Computed values

[SevenNet-l3i5 (machine-learned potential)] Cd₆S₃Se₂Te (space group P3m1): formation energy per atom = -0.59 eV per atom
[WC] TaVNb₂S₈, sheet: net spin moment = 0.11 μB/atom
[GGA-PBEsol] A15 vanadium-gallium (space group Pm3̄n): net spin moment = 0.04 μB/atom
[HSE] SrPbTi2O6 (space group I-42m): calculated energy band gap = 3.12 eV [observed: Pb0.5Sr0.5TiO3 (alloy): optical gap = 3.55 eV (film)]
[GGA-PBE] VCrSe2 (space group C2/m), +2% biaxial strain in the (001) plane: mean atomic volume = 18.4 A^3/atom
[MACE-MPA-0 (machine-learned potential)] Nb₄CN₃ (space group Imm2), ε_[010] = +1.2%, uniaxial: mean atomic volume = 11.2 A^3/atom
[GGA-PBEsol] Ni₄TiAl₃ (space group Im3̄m): formation energy per atom = -0.60 eV per atom
[GGA-PBE] Cr₃Si (trichromium silicide) (space group Pm3̄n): density of states N(E) averaged over approximately EF ± 0.2 eV = 0.718 states/eV per atom
[PBE+D3(BJ)] HfSnSe₄ (space group P3̄m1): calculated energy band gap = 0.28 eV
[MACE-MPA-0 (machine-learned potential)] Ru₂GeSi (space group P2₁): mean atomic volume = 13.9 A^3/atom
[AM05] ZrHfS₄ (space group R3̄m), cell parameters taken from ZrTiS₄: density of states N(E) averaged over approximately EF ± 0.2 eV = 0.233 states/eV per atom
[GGA-PBE] CrNbO₄ (chromium orthoniobate) (space group Cmcm): crystal density = 4.471 g/cm^3, average nearest-neighbour interatomic distance = 1.874 Å, lattice parameter a = 5.743 Å, unit-cell parameter b = 8.824 Å, unit cell dimension c = 6.125 Å, ⟨dNN⟩ (Nb site, 4-fold coordination) = 1.870 Å
[SCAN] cubic SrTiO3 (space group Pm-3m): calculated energy band gap = 2.24 eV [observed: band gap = 3.2 eV (cubic perovskite)]
[WC] CaFeSi2O6 (space group C2/c), -2.25% uniaxial strain along [001]: net spin moment = 0.40 μB/atom
[SCAN] Ta₂ZrMoC₂ (space group P3m1): density of states N(E) averaged over approximately EF ± 0.2 eV = 0.561 states/eV per atom
[MACE-MPA-0 (machine-learned potential)] Nb2C (space group Pbcn): formation energy per atom = -0.51 eV per atom [observed: Nb2C (phase not stated): formation enthalpy = -190 kJ/mol (298 K)]
[GGA-PBEsol] TaVC (space group P-3m1): density of states N(E) averaged over approximately EF ± 0.2 eV = 0.383 states/eV per atom
[PBE+D3(BJ)] AlB3N4 (space group Pmm2), at 3 GPa: mean atomic volume = 9.6 A^3/atom
[GLLB-SC] trigonal Se (space group P3221), -1.5% uniaxial strain along [11-20]: electron band mass = 0.22 m_0
[GGA-PBEsol] C₃Si (space group P4̄m2), -2% (001) biaxial strain: out-of-plane strain normal to (001) = 0.836 %
[GGA-PBE] Li2PbNP (space group P4/mmm): lowest optical phonon frequency at Γ (imaginary shown as negative) = -58.03 cm⁻¹
[DFT-LDA] YScTa2O8 (space group C2), +6.75% shear strain between [100] and [010]: average nearest-neighbour interatomic distance = 1.943 Å, minimum first-shell distance around O = 1.857 Å, maximum distance from O to its first-shell neighbors = 1.959 Å
[r2SCAN+rVV10] spinel mercury thiochromite: net spin moment = 0.86 μB/atom [observed: saturation moment per atom = 0.757 μB (spinel, 4 K)]
[GGA-PBE] CsScPBr (space group R3m): electron band mass = 0.81 m_0
[GGA-PBEsol] WSiC₂ (space group R3m): mean atomic volume = 11.5 A^3/atom
[BLYP] LiPd₂Sn (space group Fm3̄m): bulk modulus B0 = 88 GPa
[r²SCAN] Cd₃SSe₂ (space group R3), +1% (0001) biaxial strain: mean atomic volume = 28.0 A^3/atom
[GGA-PBEsol] SrMgFeH₆ (space group F4̄3m): bulk modulus B0 = 64 GPa
[PBE+U] rokühnite (H₄FeO₂Cl₂): maximum local spin moment = 3.397 μB
[GGA-PBEsol] GaCu₂InO₄ (space group P3̄m1) (remark: doubtful: the gap is so narrow that the bands may be inverted): electron band mass = 0.44 m_0
[DFT-LDA] wurtzite gallium monophosphide, ε_[112̄0] = +0.8%, uniaxial: electron band mass = 0.17 m_0 [observed: GaP (F-43m): electron mass = 0.25 m_e (n-type, cyclotron mass, B along [100], pulsed-field cyclotron resonance)]
[rev-vdW-DF2] W₃MoSe₈ (space group Pmm2), +1.5% (010) biaxial strain (remark: doubtful): electron band mass = 0.76 m_0